First-principles data

| Crystal | Space group | Case | Theory | Result |
|---|---|---|---|---|
| CoSb3 | Pnnm | (010) surface, slab: large | learned potential, on a structure that it relaxed and DFT didn't | H adsorption energy from a machine-learned potential (geometry optimized with that potential, not DFT) -0.01 eV; S adsorption energy from a machine-learned potential (geometry optimized with that potential, not DFT) -0.64 eV; ΔΔE_ads(H − S) with both relaxation and energies from a machine-learning interatomic potential and no DFT relaxation 0.63 eV |
| LiNi8Si8Te8 (0001) surface | R-3m | slab: large | learned potential, on a structure that it relaxed and DFT didn't | H adsorption energy from a machine-learned potential (geometry optimized with that potential, not DFT) 0.89 eV |
| FeCo7Cu2Te2 (0001) surface | P3m1 | slab: large | learned potential, on a structure that it relaxed and DFT didn't | H adsorption energy from a machine-learned potential (geometry optimized with that potential, not DFT) 0.89 eV; CO adsorption energy from a machine learning potential (structure relaxed with that potential, not DFT) -0.10 eV; H adsorption energy minus CO adsorption energy from a machine-learned potential (geometry optimised with that potential, not DFT) 0.99 eV |
| NiFe8Te8 (001) surface | Cmm2 | slab: large | learned potential, on a structure that it relaxed and DFT didn't | H adsorption energy from a machine-learned potential (geometry optimized with that potential, not DFT) 0.34 eV; CO adsorption energy from a machine learning potential (structure relaxed with that potential, not DFT) -0.70 eV; H adsorption energy minus CO adsorption energy from a machine-learned potential (geometry optimised with that potential, not DFT) 1.04 eV |